According to GGA-PBEsol, a (010) slab of La4N2SSe2 [C2/m] (8.0 Å thick) has a surface energy of 0.99 J/m2. At the N12 level, a (001) slab of Ag8Rh [I4/mmm] (8.1 Å thick) (remark: doubtful: it includes the strain energy of another functional's geometry) shows a surface energy of 1.07 J/m2. According to WC, elpasolite CuNaRb2F6 has a largest spin moment on one atom of 1.057 μB. At the SevenNet-0 (machine-learned potential) level, the point defect Br_Te (site 1 of 2) in PtY6Te3S2 [C2/m] (1 out of 12) shows a substitution energy of 0.37 eV. At the GGA-PBEsol level, Ni3Pd2PtFe4 [P4mm] shows an elastic constant C13 of 168.3 GPa, an elastic constant C33 of 294.4 GPa, an elastic constant C44 of 116.7 GPa, a largest spin moment on one atom of 2.819 μB, a Poisson's ratio (Hill average) of 0.312 and a longitudinal speed of sound in a polycrystal of 5.537 km/s. At the GGA-PBEsol level, Ti3Pt2PdZn2Al [Amm2] shows a density of states within about 0.2 eV of the Fermi level of 0.586 states/eV per atom, a shear modulus (Hill average) of 81.02 GPa, a Young's modulus (Hill average) of 210.1 GPa, a Poisson's ratio (Hill average) of 0.296, a longitudinal speed of sound in a polycrystal of 5.293 km/s and a transverse speed of sound in a polycrystal of 2.847 km/s. According to r²SCAN, the neutral point defect Va_Sn in Sn2Pt7Ba3 [C2/m] (36-atom simulation cell) has a density of states within about 0.4 eV of the Fermi level of 0.412 states/eV per atom. At the GGA-PBEsol level, a (11-20) film of Cu2AuLa (film thickness ~9 Å, plane indexed on the ordered lattice) shows a density of states within about 0.2 eV of the Fermi level of 0.608 states/eV per atom. At the r²SCAN level, perovskite CuRbF3 [I4/mcm] shows an elastic constant C33 of 142.3 GPa, an elastic constant C44 of 35.68 GPa, a Poisson's ratio (Hill average) of 0.292, a longitudinal speed of sound in a polycrystal of 3.918 km/s, a transverse speed of sound in a polycrystal of 2.123 km/s and an elastic Debye temperature of 293.0 K. At the r²SCAN level, the neutral point defect Va_Sb (8-fold site) in Mg4KSb3 [P4/mmm] (32-atom simulation cell) shows a mean outward shift of the defect site's first shell of neighbours of -0.137 Å and a largest shift of a host atom of 0.157 Å. According to HSE, BaAuZnIn [R3m] has a density of states within about 0.4 eV of the Fermi level of 0.567 states/eV per atom. According to HISS, the (11-20) surface of Ti2PtNiAl2 [P-6m2] (4.3 Å film) (remark: doubtful: it includes the strain energy of another functional's geometry) has a surface energy of 2.13 J/m2. According to HSE, a neutral Se vacancy (site 2 of 3) in Pb7S3Se3Te [P1] (28-atom cell, from the pure elements) has a formation energy of 2.43 eV. At the HSE03 level, the point defect Pb_Al in antiperovskite AlTi3C (1 out of 8) shows a density of states within about 0.4 eV of the Fermi level of 0.531 states/eV per atom. According to HSE, a (100) slab of Zn4CdS3Te2 [Imm2] (8.1 Å thick) has a calculated smallest direct gap of 2.359 eV. According to DD-RSH-CAM, the point defect Tl_Cd in Cd4BeTe5 [I-4] (1 out of 12) has a calculated widest gap near the Fermi level of 0.777 eV, a net spin moment of the cell of 1 μB and a largest spin moment on one atom of 0.159 μB. According to DFT-LDA, SnAuPd4Cu2 [Amm2] has a density of states within about 0.4 eV of the Fermi level of 0.358 states/eV per atom. At the r²SCAN+D3(BJ) level, the neutral point defect Va_F in TcRb2F6 [P-3m1] (27-atom simulation cell) (remark: doubtful: the average over energy may be far from the value at the Fermi level itself, and can even change the other way) shows a density of states within about 0.4 eV of the Fermi level of 0.937 states/eV per atom. According to vdW-DF3-opt2, Al4P3N [Pm-3m] has a formation energy of -0.27 eV/atom. According to SG4, the neutral point defect Ti_Al in AlInCu2Pt2Ti2 [P-4m2] (32-site supercell, all Δμ = 0 relative to the elemental phases) has a formation energy of 1.03 eV. At the r²SCAN level, MgZrRh [P4/nmm] shows a lattice constant a of 3.265 Å and a lattice constant c of 10.24 Å. At the PET-OMat-S (machine-learned potential) level, the point defect Al_B in Pt2Rh4Sc2B [I4/mmm] (1 out of 4) shows a substitution energy of 2.08 eV. According to GGA-PBEsol, the neutral point defect Va_Cu (site 7 of 7) in Cu14AuRh [Amm2] (48-site supercell, all Δμ = 0 relative to the elemental phases) has a formation energy of 1.27 eV. According to HSE, a (010) slab of TaSr2RbO5 [Immm] (12.5 Å thick) has a calculated band gap of 3.09 eV.